Calculated properties

According to optB88-vdW//rev-vdW-DF2, the reaction Ir(C2H4)2(Cp)* + O* → Ir(cyclo[CCHCHCHCH])(C2H4)2* + OH* on Ir(211) precovered with 7.7 O per nm² (lateral cell area: 1.82 nm²) (remark: the same calculation in rev-vdW-DF2 missed its lab check on clean surfaces' barriers; the barrier may be too high, as the path starts above the reactants' lowest state; it binds differently on the clean surface; the clean surface's cell may differ in width) has a ΔE_TS relative to the clean surface (gas-phase reference for both) of 3.00 eV.
According to RPBE//rev-vdW-DF2, Al(C₂H₅)₃* → Al(C₂H₅)₂* + C₂H₅* on Al-terminated θ-CuAl₂(001) with 6.2 preadsorbed I atoms per nm² (lateral cell area: 1.46 nm²) (remark: it binds differently on the clean surface) has a ΔE_TS relative to the clean surface (gas-phase reference for both) of 1.91 eV.
At the RPBE//rev-vdW-DF2 level, the reaction Rh(acac)(cod)* → Rh(cod)* + acac* on Rh(211) precovered with 5.6 CH3 per nm² (1.78 nm² cell, acac: acetylacetonate, cod: 1,5-cyclooctadiene) (remark: the barrier may be too high, as the path starts above the reactants' lowest state; the clean surface was searched harder than the layer; DFT didn't follow the whole path; the top lies below the separated reactants or products) shows a ΔE_TS relative to the clean surface (gas-phase reference for both) of 3.14 eV.
According to RPBE//rev-vdW-DF2, SiH₃CH₃* → SiH₂CH₃* + H* on Si-terminated C54-TiSi₂(111) (8.8 preadsorbed Si/nm²) (lateral cell area: 1.36 nm²) (remark: it binds differently on the clean surface; the clean surface's value is doubtful) has a ΔE_TS relative to the clean surface (gas-phase reference for both) of 0.86 eV.
At the rev-vdW-DF2 level, SiH₃CH₃* dissociation to SiH₂CH₃* and H* on the Ni/Si-terminated NiSi(111) surface at a preadsorbed Cl coverage of 6.9 nm⁻² (lateral cell area: 1.16 nm²) (remark: this method missed its lab check on clean surfaces' barriers; the saddle has no imaginary mode on a rigid slab; the surface itself rearranges; it binds differently on the clean surface) shows a ΔE_TS relative to the clean surface (gas-phase reference for both) of 0.14 eV.
According to r2SCAN+rVV10//rev-vdW-DF2, the reaction HCOOH* → HCOO* + H* on Ru(0001) precovered with 1.3 dmpd per nm² (1.59 nm² cell, dmpd: 2,4-dimethylpentadienyl) (remark: the same calculation in rev-vdW-DF2 missed its lab check on clean surfaces' barriers; the clean surface's cell may differ in width) has a ΔE_TS relative to the clean surface (gas-phase reference for both) of -0.07 eV.
At the r2SCAN+rVV10//rev-vdW-DF2 level, the reaction Mo((CH₃)₃CN)2(N(CH₃)₂)2* → Mo((CH₃)₃CN)2(CH₃NCH₂)(N(CH₃)₂)* + H* on Mo(110) precovered with 4.6 CN per nm² (lateral cell area: 1.75 nm²) (remark: the same calculation in rev-vdW-DF2 missed its lab check on clean surfaces' barriers; the surface itself rearranges; the layer rearranges into a higher form than its reference, and a lower one may exist; the clean surface's cell may differ in width) shows a ΔE_TS relative to the clean surface (gas-phase reference for both) of 2.85 eV.
At the RPBE//rev-vdW-DF2 level, the reaction SiHCl3* → SiCl3* + H* on Si-terminated NbSi2(10-12) precovered with 5.2 I per nm² (1.53 nm² cell) (remark: the clean surface's value is doubtful; it binds differently on the clean surface) shows a ΔE_TS relative to the clean surface (gas-phase reference for both) of 1.02 eV.
At the optB88-vdW//rev-vdW-DF2 level, the reaction Pt(CH3)3(Cp)* → Pt(CH3)2(Cp)* + CH3* on Si-terminated PtSi(011) (axes b < a < c) precovered with 15.8 Si per nm² (lateral cell area: 1.58 nm²) (remark: the same calculation in rev-vdW-DF2 missed its lab check on clean surfaces' barriers; the surface itself rearranges; the search may have missed a lower arrangement of the layer; it binds differently on the clean surface) shows a ΔE_TS relative to the clean surface (gas-phase reference for both) of 0.63 eV.
According to RPBE//rev-vdW-DF2, the reaction Ni(CH2CHCH2)(Cp)* → Ni(CH2CHCH2)* + (Cp)* on Ni-terminated δ-Ni2Si(100) (axes b < a < c) precovered with 22.9 Ni per nm² (1.05 nm² cell) (remark: the program warned about an electronic state; it binds differently on the clean surface) has a ΔE_TS relative to the clean surface (gas-phase reference for both) of -0.33 eV.
At the RPBE//rev-vdW-DF2 level, the reaction Ru(dmbd)(CO)3* → Ru(CO)3* + dmbd* on Al-terminated RuAl(100) precovered with 1.9 CH3CH(CH2)CH3 per nm² (1.61 nm² cell, dmbd: 2,3-dimethylbutadiene) (remark: DFT didn't follow the whole path; the clean surface's value is doubtful) shows a ΔE_TS relative to the clean surface (gas-phase reference for both) of 0.14 eV.
At the rev-vdW-DF2 level, the reaction Ni(CH2CHCH2)(Cp)* → Ni(CH2CHCH)(Cp)* + H* on Si-terminated NiSi2(111) precovered with 2.6 N(CH3)2 per nm² (lateral cell area: 1.15 nm²) (remark: this method missed its lab check on clean surfaces' barriers; it binds differently on the clean surface) shows a ΔE_TS relative to the clean surface (gas-phase reference for both) of 0.55 eV.
At the optB88-vdW//rev-vdW-DF2 level, the surface reaction Si₃H₈(a) → SiH₃SiHSiH₃(a) + H(a) on the Si termination of TaSi₂(10-12) in the presence of 11.8 preadsorbed Si atoms per nm² (lateral cell area: 1.53 nm²) (remark: the same calculation in rev-vdW-DF2 missed its lab check on clean surfaces' barriers; it binds differently on the clean surface) shows a ΔE_TS relative to the clean surface (gas-phase reference for both) of 0.48 eV.
According to optB88-vdW//rev-vdW-DF2, the reaction WCl6* → WCl5* + Cl* on Si-terminated tetragonal WSi2(112) precovered with 4.8 CH3 per nm² (1.24 nm² cell) (remark: the same calculation in rev-vdW-DF2 missed its lab check on clean surfaces' barriers; the barrier may be too high, as the path starts above the reactants' lowest state; the layer rearranges into a higher form than its reference, and a lower one may exist; it binds differently on the clean surface) has a ΔE_TS relative to the clean surface (gas-phase reference for both) of 1.87 eV.
At the rev-vdW-DF2 level, the reaction H2* → 2 H* on Al/Sc-terminated Al3Sc(111) precovered with 8.6 CH3 per nm² (1.16 nm² cell) (remark: this method missed its lab check on clean surfaces' barriers; it binds differently on the clean surface) shows a ΔE_TS relative to the clean surface (gas-phase reference for both) of 0.36 eV.
At the optB88-vdW//rev-vdW-DF2 level, the reaction Co(CO)3(NO)* → Co(CO)3* + NO* on Si-terminated CoSi2(111) precovered with 2.7 N(CH3)2 per nm² (1.12 nm² cell) (remark: the same calculation in rev-vdW-DF2 missed its lab check on clean surfaces' barriers; the clean surface's value is doubtful; DFT didn't follow the whole path) shows a ΔE_TS relative to the clean surface (gas-phase reference for both) of -0.57 eV.